Calculated properties

| crystal | space group | theory | ħω_p [eV] | Fermi velocity vF (rms) [×10⁵ m/s] | resistivity–mean free path product (ρλ) [×10⁻¹⁶ Ω m²] | ωp,min [eV] | maximum plasma frequency [eV] | ρλ along the most favorable axis [×10⁻¹⁶ Ω m²] |
|---|---|---|---|---|---|---|---|---|
| MnPt9In2 | P4/mmm | r2SCAN meta-GGA | 4.33 | 3.60 | 10.6 | 3.73 | 4.61 | 9.47 |
| Sn4AsTe2Se | P2/m | r2SCAN+rVV10 | 4.11 | 7.37 | 23.3 | 3.88 | 4.24 | 21.6 |
| BaRhAsF | P4/nmm | r2SCAN meta-GGA | 3.16 | 4.99 | 25.1 | 0.13 | 3.87 | 16.7 |
| Tm3Pd4Ge4 | Immm | r2SCAN meta-GGA | 3.08 | 3.37 | 20.4 | 2.52 | 3.62 | 16.5 |